Computed values

* Cl-covered Si(001)-2×1, strained by +3.0% in its plane, reaction SiCl2(g) + Cl* → SiCl3* (insertion in a surface bond) at a surface Si atom, 2.51 nm² cell: HSE06-D3(BJ)//r²SCAN+rVV10 (remark: not checked against measurements) adsorption energy before reaction (negative if bound) -0.36 eV, energy of the product relative to the separated reactants -1.92 eV
* amorphous SiO2 surface bearing 4.1 OH groups per nm², reaction O-SiCl3* + H2O → O-SiCl2(OH)* + HCl (co-reactant's ligand exchange; following O-H* + SiCl4 → O-SiCl3* + HCl; the grafted Si is bonded to one O of the surface), slab model with a 1.45 nm² lateral cell: r²SCAN+rVV10 (remark: not checked against measurements; one patch of a glass that a learned potential made) adsorption energy before reaction (negative if bound) -0.55 eV, reaction energy ΔE, separated reactants → separated products -0.14 eV, energy of reaction from isolated reactants to isolated products, at the best site identified -0.34 eV, ΔE_rxn from the separated reactants to the adsorbed products, prior to desorption -0.49 eV, energy cost of desorbing the gaseous product from the surface 0.35 eV